formula & space group & functional & formation energy per atom [eV/atom] \\
\hline
Ca3Zn2P4 & C2/m & GGA-PBEsol & -0.89 \\